DFT results

NiPdAuZn (space group F-43m)
functional: r²SCAN
interband ε2 (3 eV): 11
interband ε2 (5 eV): 5.7

LaAu12Al6 (space group R-3m)
functional: r²SCAN
interband ε2 (3 eV): 8.0
interband ε2 (5 eV): 4.6

PuGa (space group Immm)
functional: r²SCAN
interband ε2 (3 eV): 14
interband ε2 (5 eV): 8.5

HfZr2Pd4P4 (space group Pm)
functional: r²SCAN
interband ε2 (0.5 eV): 17
interband ε2 (0.75 eV): 22
interband ε2 (1 eV): 25
interband ε2 (1.25 eV): 23
interband ε2 (1.5 eV): 24
interband ε2 (2 eV): 22

Tb2AuAl6Si4 (space group R-3m)
functional: r²SCAN
interband ε2 (3 eV): 16
interband ε2 (5 eV): 11

YRh2Ir (space group R-3m)
functional: r²SCAN
interband ε2 (3 eV): 18
interband ε2 (5 eV): 7.7

Pd8Se (space group P-62m)
functional: r²SCAN
interband ε2 (0.5 eV): 156
interband ε2 (0.75 eV): 92
interband ε2 (1 eV): 60
interband ε2 (1.25 eV): 56
interband ε2 (1.5 eV): 34
interband ε2 (2 eV): 20

TaNiTe5 (space group Cmcm)
functional: r²SCAN+rVV10
interband ε2 (0.5 eV): 37
interband ε2 (0.75 eV): 32
interband ε2 (1 eV): 27
interband ε2 (1.25 eV): 19
interband ε2 (1.5 eV): 15
interband ε2 (2 eV): 14

Th2Zn17 (space group R-3m)
functional: r²SCAN
interband ε2 (3 eV): 14
interband ε2 (5 eV): 8.1

Sr2ZnFeO6 (space group Fm-3m)
functional: r²SCAN+U
interband ε2 (3 eV): 4.6
interband ε2 (5 eV): 2.1

SrPdAgSb2 (space group P4/nmm)
functional: r²SCAN
interband ε2 (0.5 eV): 58
interband ε2 (0.75 eV): 42
interband ε2 (1 eV): 23
interband ε2 (1.25 eV): 20
interband ε2 (1.5 eV): 12
interband ε2 (2 eV): 4.9

MgZnAl4 (space group Pmmm)
functional: r²SCAN
interband ε2 (3 eV): 8.0
interband ε2 (5 eV): 1.3

YRh2Bi2 (space group Pmmn)
functional: r²SCAN
interband ε2 (3 eV): 12
interband ε2 (5 eV): 10

Rb2Mo9S11 (space group R-3c)
functional: r²SCAN
interband ε2 (3 eV): 11
interband ε2 (5 eV): 8.4

NiCu3 (space group Pm-3m)
functional: r²SCAN
interband ε2 (3 eV): 9.5
interband ε2 (5 eV): 8.2

TaBSe (space group R-3m)
functional: r²SCAN+rVV10
interband ε2 (3 eV): 14
interband ε2 (5 eV): 13

Sr2Cu4BiSb3 (space group P-4m2)
functional: r²SCAN
interband ε2 (0.5 eV): 28
interband ε2 (0.75 eV): 18
interband ε2 (1 eV): 11
interband ε2 (1.25 eV): 6.1
interband ε2 (1.5 eV): 4.1
interband ε2 (2 eV): 7.5

Sr2MgCu6Zn (space group C2/m)
functional: r²SCAN
interband ε2 (0.5 eV): 95
interband ε2 (0.75 eV): 49
interband ε2 (1 eV): 34
interband ε2 (1.25 eV): 25
interband ε2 (1.5 eV): 21
interband ε2 (2 eV): 11

CaLaCu2Si2 (space group P-3m1)
functional: r²SCAN
interband ε2 (3 eV): 8.4
interband ε2 (5 eV): 7.2

HfRhPtCu (space group Pmmm)
functional: r²SCAN
interband ε2 (3 eV): 24
interband ε2 (5 eV): 10

Ca3Cu3Si (space group C2/m)
functional: r²SCAN
interband ε2 (0.5 eV): 58
interband ε2 (0.75 eV): 40
interband ε2 (1 eV): 34
interband ε2 (1.25 eV): 22
interband ε2 (1.5 eV): 19
interband ε2 (2 eV): 9.8

LaYZn2Ge2 (space group P63/mmc)
functional: r²SCAN
interband ε2 (3 eV): 17
interband ε2 (5 eV): 11

CuSc6Se3S2 (space group C2/m)
functional: r²SCAN
interband ε2 (3 eV): 5.1
interband ε2 (5 eV): 8.1

InAs3 (space group R-3m)
functional: r²SCAN
interband ε2 (3 eV): 21
interband ε2 (5 eV): 9.0

MgCu6Ge2 (space group P4/mmm)
functional: r²SCAN
interband ε2 (0.5 eV): 39
interband ε2 (0.75 eV): 35
interband ε2 (1 eV): 36
interband ε2 (1.25 eV): 26
interband ε2 (1.5 eV): 19
interband ε2 (2 eV): 13

KPb2Cl6 (space group P42/mnm)
functional: r²SCAN+rVV10
interband ε2 (3 eV): 0.99
interband ε2 (5 eV): 3.3

SrSc2In3 (space group P4/mmm)
functional: r²SCAN
interband ε2 (3 eV): 11
interband ε2 (5 eV): 7.9

Ti4GaAl (space group P4/mmm)
functional: r²SCAN
interband ε2 (0.5 eV): 21
interband ε2 (0.75 eV): 35
interband ε2 (1 eV): 29
interband ε2 (1.25 eV): 35
interband ε2 (1.5 eV): 30
interband ε2 (2 eV): 23

CaCoGe2 (space group Cmcm)
functional: r²SCAN
interband ε2 (3 eV): 10
interband ε2 (5 eV): 9.1

BaMgAu2Al (space group I-4m2)
functional: r²SCAN
interband ε2 (3 eV): 6.6
interband ε2 (5 eV): 5.7

ScRhSb (space group F-43m)
functional: r²SCAN
interband ε2 (0.5 eV): 15
interband ε2 (0.75 eV): 3.9
interband ε2 (1 eV): 1.7
interband ε2 (1.25 eV): 0.91
interband ε2 (1.5 eV): 0.97
interband ε2 (2 eV): 2.6

Nb3Al3C (space group Fd-3m)
functional: r²SCAN
interband ε2 (3 eV): 17
interband ε2 (5 eV): 10